Hafnium at the niobium position (Hf_Nb) (next to 4 Mo and 4 Rh) in Nb₄Mo₃Rh (Pmmm) (1 in 16) was studied in r2SCAN meta-GGA, where its energy of substitution equals -0.51 eV.
Sb substituting for P (site 1 of 8) in In3Al5P8 (R3m) (1 in 24) was studied in PET-MAD-S 1.6 (machine-learned potential), where its energy of substitution equals 1.29 eV.
Within HSE06 hybrid DFT, sodium at the arsenic position (Na_As) in luzonite (Cu₃AsS₄) (1 in 4) (remark: doubtful: it includes the strain energy of another functional's geometry) is found to have an energy of substitution of 2.16 eV.
Fluorine at the oxygen position (F_O) (next to 2 Ge and 1 Pd) in a sheet of Pd₂GeO₆ (1 in 30) was studied in SevenNet-l3i5 (machine-learned potential), where its energy of substitution equals -1.75 eV.
Nitrogen at the selenium position (N_Se) (site 1 of 6) in MgCd₂Se₃ (P1) (1 in 12) was studied in HSE06 hybrid DFT (remark: doubtful: it includes the strain energy of another functional's geometry), where its energy of substitution equals 4.44 eV.
Within r2SCAN meta-GGA, S substituting for Sb in BaZn2Sb2 (I4/mmm) (1 in 10) is found to have an energy of substitution of -0.80 eV.
Antimony at the titanium position (Sb_Ti) in h-TiAl₂ (1 in 12) was studied in SevenNet-0 (machine-learned potential), where its energy of substitution equals 1.82 eV.
Oxygen at the nitrogen position (O_N) (next to 2 Ge and 2 Si) in SnGe₂Si₃N₈ (Imm2) (1 in 16) was studied in HSE06 hybrid DFT (remark: doubtful: it includes the strain energy of another functional's geometry), where its energy of substitution equals -0.19 eV.
Within PET-OMat-S (machine-learned potential), zinc at the bismuth position (Zn_Bi) in YBiO₃ (C2/c) (1 in 8) is found to have an energy of substitution of 0.88 eV.
Within MACE-MPA-0 (machine-learned potential), selenium at the sulfur position (Se_S) in MgZn₃S₄ (I4̄2m) (1 in 16) is found to have an energy of substitution of 0.31 eV.
Vanadium at the tantalum position in TiTaCo₂Al₄ (P4mm) (1 in 4) was studied in DFT (PBEsol), where its energy of substitution equals 0.18 eV.
Within r2SCAN+SOC, magnesium at the copper position (Mg_Cu) (site 1 of 2) in Cu₂InAlO₄ (Pmma) (1 in 8) (remark: doubtful: it includes the strain energy of another functional's geometry) is found to have an energy of substitution of -0.92 eV.
Gallium at the platinum position (Ga_Pt) in Ir₂Pt (I4/mmm) (1 in 9) was studied in HSE06 hybrid DFT (remark: doubtful: it includes the strain energy of another functional's geometry), where its energy of substitution equals -1.46 eV.
Cr substituting for Nb (12-fold site) in Nb5As4 (I4/m) (1 in 15) was studied in DFT (PBEsol), where its energy of substitution equals 0.98 eV.
Copper at a substitutional site (Cu_Ni) in hcp Ni (1 in 36) was studied in r2SCAN meta-GGA, where its energy of substitution equals 0.19 eV.
Selenium at the tellurium position (Se_Te) (next to 4 Cd) in MgCd₅S₄Te₂ (P3m1) (1 in 8) was studied in HSE06 hybrid DFT, where its energy of substitution equals -0.54 eV.